First-principles data

Ag3Cu3Sn2 (space group Pmm2), +1.5% (100) biaxial strain by DFT-PBEsol => density of states within about 0.2 eV of the Fermi level 0.283 states/eV per atom, mean in-plane stress, positive in tension 1.856 GPa
ScCu2 (space group I4/mmm) by DFT-r2SCAN => density of states within about 0.2 eV of the Fermi level 0.357 states/eV per atom, mean Fermi velocity 5.331 10⁵ m/s
NiAuSi4 (space group P4/mmm), at 6 GPa by DFT-r2SCAN (remark: doubtful) => density of states within about 0.2 eV of the Fermi level 0.335 states/eV per atom
Sr2SbVO6 (space group Pm), uniaxial strain ε = +2% along [100] by vdW-DF-C09 => density of states within about 0.2 eV of the Fermi level 0.174 states/eV per atom, spin polarisation near the Fermi level 70.24 %, largest spin moment on one atom 0.638 μB
TiSiP2I2 (space group Pm), external pressure of 0.5 GPa by r2SCAN+D3(BJ) => density of states within about 0.2 eV of the Fermi level 0.245 states/eV per atom
CuGaCd (space group Pmmm), -2.25% biaxial strain in the (001) plane by WC => density of states within about 0.2 eV of the Fermi level 0.295 states/eV per atom, mean Fermi velocity 10.93 10⁵ m/s
HfTiN (space group Pmn21), uniaxial strain ε = -0.8% along [010] by DFT-PBE => density of states within about 0.2 eV of the Fermi level 0.475 states/eV per atom
LiTa2S4, 2D form by DFT-r2SCAN => density of states within about 0.2 eV of the Fermi level 0.332 states/eV per atom
K2RuCl3Br3 (space group R3m), +3% biaxial strain in the (0001) plane, other dimensions held by revPBE => density of states within about 0.2 eV of the Fermi level 0.686 states/eV per atom, spin polarisation near the Fermi level -100 %, largest spin moment on one atom 1.450 μB
CoFe (space group Cmmm), uniaxial strain ε = +0.5% along [001] by SCAN => density of states within about 0.2 eV of the Fermi level 0.483 states/eV per atom, mean Fermi velocity 5.724 10⁵ m/s, spin polarisation near the Fermi level -43.56 %, largest spin moment on one atom 2.783 μB, energy relative to the unstrained cell 0.083 meV/atom, uniaxial stress, positive in tension 1.593 GPa [lab value: unstrained Fe0.5Co0.5 (alloy): ordered moment = 2.9 μB (for Fe, neutron diffraction)]
TaTiSi2 (space group Pmmm) by DFT-PBEsol => density of states within about 0.2 eV of the Fermi level 0.546 states/eV per atom, mean Fermi velocity 5.010 10⁵ m/s
TiCrN2 (space group P-3m1), at 15 GPa by DFT-PBE (remark: doubtful) => density of states within about 0.2 eV of the Fermi level 0.463 states/eV per atom, mean Fermi velocity 2.469 10⁵ m/s
BaPd2 (space group Fd-3m), lattice parameters set to CaPd2 values by RPBE => density of states within about 0.2 eV of the Fermi level 0.193 states/eV per atom
NaAg4Sb2 (space group R-3m) by r2SCAN+rVV10 => density of states within about 0.2 eV of the Fermi level 0.277 states/eV per atom
A15 Mo3Ge (space group Pm-3n) by DFT-PBEsol => density of states within about 0.2 eV of the Fermi level 0.520 states/eV per atom
SnSi3C2Ge2 (space group Cm), uniaxial strain ε = -1% along [001] by GFN1-xTB (tight binding) => density of states within about 0.2 eV of the Fermi level 0.062 states/eV per atom, energy relative to the unstrained cell 0.745 meV/atom, uniaxial stress, positive in tension -1.447 GPa
CoNi2Si6 (space group I4/mmm) by DFT-PBE => density of states within about 0.2 eV of the Fermi level 0.157 states/eV per atom
Hf2CSi (space group R-3m), external pressure of 2 GPa by DFT-PBEsol => density of states within about 0.2 eV of the Fermi level 0.323 states/eV per atom
Ag2In (space group R-3m) by RPBE => density of states within about 0.2 eV of the Fermi level 0.302 states/eV per atom, mean Fermi velocity 11.86 10⁵ m/s, Drude plasma energy (mean over directions) 8.748 eV, Drude plasma energy (in the basal plane) 8.976 eV, Drude plasma energy (along c) 8.273 eV, resistivity times mean free path, ρλ (mean over directions) 8.650 10⁻¹⁶ Ω m²
Pb2Ti2P3F3 (space group Pmmm), -4.5% biaxial strain in the (001) plane, other dimensions held by DFT-PBEsol => density of states within about 0.2 eV of the Fermi level 0.374 states/eV per atom, energy relative to the unstrained cell 55.57 meV/atom, mean in-plane stress, positive in tension -12.15 GPa
hexagonal close-packed tantalum metal by TPSS => density of states within about 0.2 eV of the Fermi level 1.302 states/eV per atom
Si4C3Ge (space group P-43m) by DFT-PBE (remark: doubtful) => density of states within about 0.2 eV of the Fermi level 0.116 states/eV per atom
Ti2Al3 (space group R-3m), lattice parameters set to Co2Al3 values by DFT-PBE => density of states within about 0.2 eV of the Fermi level 0.913 states/eV per atom
SiH4 (space group Cmcm) by RPBE => density of states within about 0.2 eV of the Fermi level 0.125 states/eV per atom
δ-tungsten mononitride, uniaxial strain ε = -1% along [1-100] by DFT-PBEsol => density of states within about 0.2 eV of the Fermi level 0.497 states/eV per atom, mean Fermi velocity 7.243 10⁵ m/s, energy relative to the unstrained cell 1.739 meV/atom, uniaxial stress, positive in tension -5.552 GPa
MnGeN2 (space group P3m1), +2% biaxial strain in the (0001) plane, other dimensions held by DFT-PBE (remark: not the ground state; doubtful) => density of states within about 0.2 eV of the Fermi level 0.596 states/eV per atom, spin polarisation near the Fermi level 8.13 %, energy relative to the unstrained cell 1.458 meV/atom
NbAg (space group Pmma), lattice parameters set to MoAg values by rSCAN => density of states within about 0.2 eV of the Fermi level 0.538 states/eV per atom, mean Fermi velocity 5.059 10⁵ m/s
YHf2Ta (space group Pmm2), -0.8% (001) biaxial strain by DFT (LDA) => density of states within about 0.2 eV of the Fermi level 1.034 states/eV per atom
HfNbC2 (space group P-6m2) by DFT-PBE => density of states within about 0.2 eV of the Fermi level 0.690 states/eV per atom, mean Fermi velocity 2.991 10⁵ m/s
WReSSe3 (space group P3m1) by PBE+D3(BJ) => density of states within about 0.2 eV of the Fermi level 0.554 states/eV per atom, spin polarisation near the Fermi level 16.71 %, largest spin moment on one atom 0.373 μB
alpha-tin (space group Fd-3m), uniaxial strain ε = -1.6% along [001] by DFT-PBE => density of states within about 0.2 eV of the Fermi level 0.086 states/eV per atom, energy relative to the unstrained cell 0.982 meV/atom, uniaxial stress, positive in tension -0.562 GPa
Zr2VRu3Si3 (space group Amm2) by TPSS => density of states within about 0.2 eV of the Fermi level 0.601 states/eV per atom, spin polarisation near the Fermi level 24.00 %, largest spin moment on one atom 1.099 μB